{"formula": "VSi₂O₆", "sg": "No. 61", "xc": "r²SCAN+U", "per-atom electron population of the occupied V(3d) states": 2.9, "VBM-referenced center of mass of the occupied V 3d partial DOS [eV]": -3.71, "per-atom electron population of the occupied Si(3p) states": 0.9, "VBM-referenced center of mass of the occupied Si 3p partial DOS [eV]": -5.84, "per-atom electron population of the occupied O(2p) states": 5.1, "VBM-referenced center of mass of the occupied O 2p partial DOS [eV]": -4.08}
{"formula": "VPt9Sn2", "sg": "P4/mmm", "xc": "r²SCAN", "principal component of the electric field gradient at the vanadium site [×10²¹ V/m²]": -3.30, "vanadium electric field gradient (EFG) asymmetry parameter": 0.00, "V quadrupolar coupling constant CQ (absolute value) [MHz]": 4.15, "max. NQR freq. (V) [MHz]": 0.890, "principal component of the electric field gradient at the tin site [×10²¹ V/m²]": 1.65, "tin electric field gradient (EFG) asymmetry parameter": 0.00}
{"formula": "In8Te12S3", "sg": "C2/c", "xc": "r²SCAN+rVV10", "per-atom electron population of the occupied In(5s) states": 1.1, "VBM-referenced center of mass of the occupied In 5s partial DOS [eV]": -5.90, "per-atom electron population of the occupied In(5p) states": 1.7, "per-atom electron population of the occupied Te(5s) states": 1.8, "VBM-referenced center of mass of the occupied Te 5s partial DOS [eV]": -10.73, "per-atom electron population of the occupied Te(5p) states": 4.2}
{"formula": "LaOS", "sg": "No. 139", "xc": "r²SCAN", "mass density [g cm⁻³]": 5.02}
{"formula": "Hf₄InSiC₂", "sg": "No. 187", "xc": "r²SCAN", "plasma frequency ωp [eV]": 3.96, "√⟨v_F²⟩ [×10⁵ m/s]": 5.49, "resistivity–mean free path product (ρλ) [×10⁻¹⁶ Ω m²]": 17.9, "smallest intraband plasma frequency [eV]": 3.09, "largest principal value of ωp [eV]": 4.34, "ρ0λ along the best axis [×10⁻¹⁶ Ω m²]": 15.6}
{"formula": "CuMnTe4", "sg": "P2/m", "xc": "r²SCAN+rVV10", "magnetisation μ0M [T]": 0.28, "spin polarization at the Fermi level [%]": 19}
{"formula": "La2CoPdN", "sg": "P4/mmm", "xc": "r²SCAN", "nearest-neighbour bond length d(Co–N) [angstrom]": 1.83, "nearest-neighbour bond length d(La–N) [angstrom]": 2.61, "nearest-neighbour bond length d(La–Pd) [angstrom]": 3.18}
{"formula": "Y₃AsTe₂", "sg": "No. 12", "xc": "r²SCAN+rVV10", "wavelength of the dip in reflectivity [nm]": 630, "minimum reflectance of the dip [%]": 16}